Calculated properties

With B2GP-PLYP-D3(BJ)//ωB97X-D3(BJ), we obtain for the gas-phase dissociation ZnCl(OMe) → Zn(OMe) + Cl (remark: not checked against measurements) a bond dissociation energy at 0 K of 4.39 eV. Calculations on the dissociation of gaseous ZrF3(OH) into ZrF3 and OH with CCSD(T)//ωB97X-D3(BJ) (remark: not checked against measurements) yield a bond dissociation energy at 0 K of 5.59 eV. With r2SCAN-D4//ωB97X-D3(BJ), we obtain for the gas-phase dissociation RhCp(C4H6) → RhCp + 1,3-C4H6 (ligand: butadiene) (remark: not checked against measurements) a bond dissociation energy at 0 K of 3.53 eV. With B2GP-PLYP-D3(BJ)//ωB97X-D3(BJ), we obtain for the gas-phase dissociation Ni(C2Me2)(CO)3 → Ni(CO)3 + MeC≡CMe (C2Me2: 2-butyne) (remark: not checked against measurements) a bond dissociation energy at 0 K of 1.04 eV. With B2GP-PLYP-D3(BJ)//ωB97X-D3(BJ), we obtain for the gas-phase dissociation Cu(OH)(dmap) → Cu(OH) + dmap (dmap: 1-dimethylamino-2-propoxo) (remark: not checked against measurements) a bond dissociation energy at 0 K of 2.89 eV. Calculations on the gas-phase dissociation Zr(OEt)4 → Zr(OEt)3 + OEt with B2GP-PLYP-D3(BJ)//ωB97X-D3(BJ) (remark: not checked against measurements; a structure keeps a stray imaginary mode) yield a bond dissociation energy at 0 K of 4.92 eV. With CCSD(T)//ωB97X-D3(BJ), we obtain for the unimolecular decomposition of GeF2I2(g) to GeFI2(g) and F(g) (remark: not checked against measurements) a bond dissociation energy at 0 K of 5.05 eV. Calculations on the unimolecular decomposition of SiHFClI(g) to SiHClI(g) and F(g) with B2GP-PLYP-D3(BJ)//ωB97X-D3(BJ) (remark: not checked against measurements) yield a bond dissociation energy at 0 K of 6.41 eV.